First-principles data

[r2SCAN+rVV10] amorphous HfO₂-Ta₂O₅-ZrO₂ (molar ratio 69.9:22.7:7.4) (remark: a learned potential made the glass; this method failed its lab check; its conductivities tend to be low): thermal conductivity at 100 K from Allen-Feldman theory = 0.379 W/m-K, thermal conductivity at 150 K from Allen-Feldman theory = 0.517 W/m-K, thermal conductivity at 200 K from Allen-Feldman theory = 0.624 W/m-K, thermal conductivity at 250 K from Allen-Feldman theory = 0.703 W/m-K, thermal conductivity at 400 K from Allen-Feldman theory = 0.836 W/m-K, thermal conductivity at 500 K from Allen-Feldman theory = 0.879 W/m-K